crystal  space group  case  method  remark  workfunction [eV]
Co₅Te₆  -  (10-11) surface slab, ~11 Å thick, outermost Te replaced by Se  HSE06  -  4.94
half-Heusler TaCoSn  F-43m  (110) surface, 8.3 Å film  PBEsol  -  4.47
Mn₂IrN  P-6m2  (11-20) facet, film 6.6 angstroms in thickness  r²SCAN  doubtful: the cells may be in different spin or electronic states, so their differences needn't come from the stated change  4.19
RuCo₃Ni₃  R3m  (11-20) facet, film 6.3 angstroms in thickness  r²SCAN  -  4.45
Mg₅IrPd₄  P4/mmm  (101) facet, film 9.3 angstroms in thickness  LDA  -  3.73
La3RhIn3Sn2  P-62m  (10-10) surface, 19.9 Å film  r²SCAN  -  3.20
CaGaAl₂  -  (001) surface slab, around 11 Å in thickness, indices relative to the ordered structure's axes, outermost Al exchanged for In  r²SCAN  -  4.17
TiVGe  I4/mmm  (001) facet, film 6.9 angstroms in thickness  optB88-vdW  -  3.78
MgIr₂Zn₆  -  (11-20) surface slab, ~7 Å thick ({10-10} of the parent hexagonal lattice), outermost Zn replaced by In  PBEsol  -  4.17
CrFeSb₄  P2/m  (110) facet, film 5.5 angstroms in thickness  PBEsol  -  4.26
Co₂PtTe₆  P-31m  (10-10) facet, film 11.6 angstroms in thickness  HSE06  -  5.03
Ti₂Mn₃Si  P6₃/mmc  (10-10) facet, film 8.2 angstroms in thickness  r²SCAN  doubtful  4.47
Nb₂IrPd  P4/mmm  (110) facet, film 6.0 angstroms in thickness  LDA  -  4.23
PdAl3  Pnma  (100) surface, 13.4 Å film  r²SCAN  -  4.11
ordered Sr₁.₅Ca₀.₅Zn  P4/mmm  (110) facet, film 10.9 angstroms in thickness  r2SCAN+SOC  -  2.72
MoNi₂Zn  -  (110) surface slab, thickness ≈ 7 Å  vdW-DF-cx  -  4.61
Ag3Cu4  I4/mmm  (100) surface, 7.1 Å film  LDA  -  4.45
In₂GeSTe₂  I4mm  (110) facet, film 11.8 angstroms in thickness  MS0  doubtful  4.19
TaW₂Mo  -  (010) surface slab, around 11 Å in thickness, indices relative to the ordered structure's axes, outermost Mo exchanged for Ti  r²SCAN  -  4.79
MnNi₃Ga₂  P-3m1  (10-10) facet, film 10.5 angstroms in thickness  LDA  -  4.79
Pb₃Sn₂Se₅  R-3m  (11-20) facet, film 6.4 angstroms in thickness  LDA  -  4.56
La₄SnSe₃  I4/mmm  (100) facet, film 12.3 angstroms in thickness  PBEsol  -  2.93
PdIrTe₃  Cmc2₁  (110) facet, film 8.0 angstroms in thickness  BEEF-vdW  -  5.07
LaYGa2  P4/mmm  (110) surface, 20.5 Å film  r2SCAN+SOC  -  3.22
LaIrAuGa₂  P4/nmm  (100) facet, film 4.3 angstroms in thickness  r²SCAN  -  3.18
V₂MoMn  F-43m  (110) facet, film 10.4 angstroms in thickness  HSE06  -  4.75
ScTe (scandium monotelluride)  P4/nmm  (110) facet, film 5.6 angstroms in thickness  HSE06  -  3.66
MoNiAs  P-62m  (10-10) surface, 15.5 Å film  r2SCAN+rVV10  -  4.32
V₂WMo₂  R-3m  (0001) facet, film 8.9 angstroms in thickness  PBEsol  -  4.10
Hf₂Si (dihafnium silicide)  P-62m  (10-10) facet, film 12.5 angstroms in thickness  v2-sregTM  -  4.00
MgZr₂Rh  P4mm  (110) facet, film 6.8 angstroms in thickness  PBEsol  -  3.88
NaFe₂Sb₂  I4/mmm  (100) facet, film 5.2 angstroms in thickness  PBEsol  -  3.41